First-principles data

Task: estimate the r2SCAN meta-GGA result for Ca2RuCu3Ga4 in P-4m2, tetragonal.
Answer: imaginary dielectric function ε2 (interband only) at 0.5 eV 51, imaginary dielectric function ε2 (interband only) at 0.75 eV 47, imaginary dielectric function ε2 (interband only) at 1 eV 54, imaginary dielectric function ε2 (interband only) at 1.25 eV 34, imaginary dielectric function ε2 (interband only) at 1.5 eV 26 and imaginary dielectric function ε2 (interband only) at 2 eV 18

Task: estimate the r2SCAN meta-GGA result for HfPt5Si in P4/mmm.
Answer: imaginary dielectric function ε2 (interband only) at 3 eV 26 and imaginary dielectric function ε2 (interband only) at 5 eV 10

Q: What does r2SCAN meta-GGA give for HfRhCu2 in I4/mmm, tetragonal?
A: The imaginary dielectric function ε2 (interband only) at 3 eV is 25 and the imaginary dielectric function ε2 (interband only) at 5 eV is 10.

Task: estimate the r2SCAN meta-GGA result for Ca4ScTa3N8 in R-3m, rhombohedral.
Answer: imaginary dielectric function ε2 (interband only) at 3 eV 6.4 and imaginary dielectric function ε2 (interband only) at 5 eV 2.9

Task: estimate the r2SCAN meta-GGA result for NiPd2Sn4 in C2/m, monoclinic.
Answer: imaginary dielectric function ε2 (interband only) at 3 eV 15 and imaginary dielectric function ε2 (interband only) at 5 eV 6.3

Task: estimate the r2SCAN meta-GGA result for BaRhZn3 in C2/m, monoclinic.
Answer: imaginary dielectric function ε2 (interband only) at 3 eV 6.5 and imaginary dielectric function ε2 (interband only) at 5 eV 4.8

Task: estimate the r2SCAN meta-GGA result for Ba2Pt4CuSn3 in P-4m2, tetragonal.
Answer: imaginary dielectric function ε2 (interband only) at 0.5 eV 69, imaginary dielectric function ε2 (interband only) at 0.75 eV 37, imaginary dielectric function ε2 (interband only) at 1 eV 26, imaginary dielectric function ε2 (interband only) at 1.25 eV 19, imaginary dielectric function ε2 (interband only) at 1.5 eV 16 and imaginary dielectric function ε2 (interband only) at 2 eV 14

Q: What does r2SCAN meta-GGA give for Zr2InB2 in Cmmm, orthorhombic?
A: The imaginary dielectric function ε2 (interband only) at 3 eV is 17 and the imaginary dielectric function ε2 (interband only) at 5 eV is 9.3.

Task: estimate the r2SCAN meta-GGA result for Pd3PtAu4 in I4/mmm, tetragonal.
Answer: imaginary dielectric function ε2 (interband only) at 0.5 eV 36, imaginary dielectric function ε2 (interband only) at 0.75 eV 32, imaginary dielectric function ε2 (interband only) at 1 eV 29, imaginary dielectric function ε2 (interband only) at 1.25 eV 25, imaginary dielectric function ε2 (interband only) at 1.5 eV 21 and imaginary dielectric function ε2 (interband only) at 2 eV 15

Q: What does r2SCAN meta-GGA give for Ni2B (dinickel boride) in C2/m, monoclinic?
A: The imaginary dielectric function ε2 (interband only) at 0.5 eV is 64, the imaginary dielectric function ε2 (interband only) at 0.75 eV is 49, the imaginary dielectric function ε2 (interband only) at 1 eV is 40, the imaginary dielectric function ε2 (interband only) at 1.25 eV is 35, the imaginary dielectric function ε2 (interband only) at 1.5 eV is 28 and the imaginary dielectric function ε2 (interband only) at 2 eV is 20.

Q: What does r²SCAN+rVV10 give for Y8GeP3Te3 in R-3m, rhombohedral?
A: The imaginary dielectric function ε2 (interband only) at 3 eV is 9.3 and the imaginary dielectric function ε2 (interband only) at 5 eV is 8.6.

Task: estimate the r2SCAN meta-GGA result for AgSnSe2 (silver tin diselenide) in P4/mmm, tetragonal.
Answer: imaginary dielectric function ε2 (interband only) at 0.5 eV 33, imaginary dielectric function ε2 (interband only) at 0.75 eV 27, imaginary dielectric function ε2 (interband only) at 1 eV 7.7, imaginary dielectric function ε2 (interband only) at 1.25 eV 2.4, imaginary dielectric function ε2 (interband only) at 1.5 eV 1.6 and imaginary dielectric function ε2 (interband only) at 2 eV 8.6